SevenNet-l3i5+D3(BJ) (machine-learned potential) predicts that bismuth oxyfluoride (BiOF) [R$\bar{3}$m, No. 166] has a formation energy of -1.91 eV/atom.

GGA-PBE predicts that BaSr$_2$Pb$_3$O$_9$ [P$\bar{3}$m1, No. 164] has a formation energy of -1.60 eV/atom.

MACE-MPA-0 (machine-learned potential) gives Ag$_2$Ni$_3$ [R$\bar{3}$m, No. 166] a formation energy of 0.22 eV/atom.

MACE-MPA-0 (machine-learned potential) gives TiVC [P3m1, No. 156] a formation energy of -0.56 eV/atom.

optB88-vdW gives VMo$_7$N$_8$ [P3m1, No. 156] (remark: doubtful: it includes the strain energy of another functional's geometry) a formation energy of -0.88 eV/atom.

SevenNet-0 (machine-learned potential) predicts that IrCu [P$\bar{6}$m2, No. 187] has a formation energy of 0.10 eV/atom.

PET-OMat-S (machine-learned potential) predicts that ZrNbSi$_2$ [Pmc2$_1$, No. 26] has a formation energy of -0.75 eV/atom.

GGA-PBE gives Ga$_4$P$_3$Bi [P$\bar{4}$m2, No. 115] a formation energy of -0.24 eV/atom.

GGA-PBE gives AlTaO4 [Cmc21] a formation energy of -2.72 eV/atom.

SCAN predicts that ZnGeNAs [P3m1, No. 156] (remark: doubtful: it includes the strain energy of another functional's geometry) has a formation energy of 0.31 eV/atom.

GGA-PBE gives MgCuBiBr [P4/mmm, No. 123] a formation energy of -0.13 eV/atom.

GGA-PBE gives magnesium tin nitride (MgSnN$_2$) [R3m, No. 160] a formation energy of -0.21 eV/atom.

GGA-PBEsol predicts that CrSiO₄ [Cmmm] has a formation energy of -2.36 eV/atom.

MACE-MPA-0 (machine-learned potential) gives CoPtCu [I4mm] a formation energy of 0.00 eV/atom.

PBE+D3(BJ) predicts that Al₂AsBr [Cm] has a formation energy of -0.32 eV/atom.

GGA-PBEsol gives Ni2Co5Pt3 [P3m1] a formation energy of 0.07 eV/atom.

GGA-PBE gives Si4C3Ge [P-43m] a formation energy of 0.23 eV/atom.

DFT-LDA predicts that β-indium monoselenide has a formation energy of -0.49 eV/atom. In the lab, InSe (phase not stated) shows a formation enthalpy of -118 kJ/mol (powder, 298.15 K, uncertainty 13 kJ/mol, auxiliary data not documented, oxygen combustion calorimetry).

GGA-PBE gives RuIr2NiSi8 [Cm] a formation energy of -0.41 eV/atom.

SevenNet-l3i5 (machine-learned potential) gives AuAlSb₄O₁₂ [P2/m] a formation energy of -1.28 eV/atom.

PET-OMAD-S (machine-learned potential) gives InB$_2$Sb$_3$ [P3m1, No. 156] a formation energy of 0.38 eV/atom.

WC gives Hf$_2$ZrCAs [R3m, No. 160] (remark: doubtful: it includes the strain energy of another functional's geometry) a formation energy of -0.68 eV/atom.

DFT-LDA gives Sr2TiLaO6 [Fm-3m] a formation energy of -3.13 eV/atom.

PBE+D2 predicts that B$_3$As$_2$Sb [Cm, No. 8] (remark: doubtful: it includes the strain energy of another functional's geometry) has a formation energy of 0.18 eV/atom.